| crystal | symmetry | functional | computed E<sub>gap</sub> [eV] |
|---|---|---|---|
| Ca<sub>2</sub>PtSn | P4/mmm, no. 123 | OFR2 | 0.00 |
| NiPt<sub>2</sub>Cu<sub>2</sub>Ga | P2/m, no. 10 | DFT-HSE06 | 0.00 |